[transition-state theory on ωB97M-V//r2SCAN+rVV10] amorphous HfO2 surface with 6.7 F atoms per nm², reaction MoO2Cl2 → MoO2Cl* + Cl* at a full inhibitor layer of (dimethylamino)trimethylsilane (bound by SiMe3(NMe2) + F* → C2H6N* + SiC3H9F; 2.5 per nm²), less one molecule per cell,, 1.19 nm² surface unit cell, gas-phase pressure of 10 Pa (remark: not checked against measurements; one patch of a glass that a learned potential made; the product can fall back, so it assumes a further step that takes 1 s; the slab has a lower form; with estimated vibrations): log10 of the net rate per site in s⁻¹ at 250 °C, ignoring competing reactions = -2.8, log10 of the net rate per site in s⁻¹ at 400 °C, ignoring competing reactions = -5.1, log10 of the net rate per site in s⁻¹ at 550 °C, ignoring competing reactions = -6.6
[transition-state theory on HSE06-D3(BJ)//r2SCAN+rVV10] a-SiO2 slab with 4.1 surface OH per nm², reaction O-H* + Cu(dmap)2 → O-Cu(dmap)* + Hdmap (Cu(dmap)2 = bis(1-dimethylamino-2-propoxo)copper) at a full inhibitor layer of (dimethylamino)trimethylsilane (bound by SiMe3(NMe2) + H* → SiC3H9* + C2H7N; 2.8 per nm²), 1.45 nm² surface unit cell, gas-phase pressure of 10 Pa (remark: not checked against measurements; crowded by its periodic images; one patch of a glass that a learned potential made; the slab has a lower form; with estimated vibrations): log10 of the net rate per site in s⁻¹ at 150 °C, ignoring competing reactions = -21.1, log10 of the net rate per site in s⁻¹ at 250 °C, ignoring competing reactions = -18.1, log10 of the net rate per site in s⁻¹ at 350 °C, ignoring competing reactions = -16.0